First-principles data

Within HSE06 hybrid DFT, AgZnPO4 (I-4) is found to have a K_0 of 74 GPa.

Within MACE-MPA-0 (machine-learned potential), cubic Sr2LaFeO6 (Fm-3m, no. 225) (remark: not the ground state) is found to have a K_0 of 113 GPa.

tetragonal Zr2InZn (P4/mmm, no. 123) was studied in PET-OMAD-S (machine-learned potential), where its K_0 equals 100 GPa.

Within DFT (PBEsol), orthorhombic CuPSe (Pnma, no. 62) is found to have a K_0 of 80 GPa.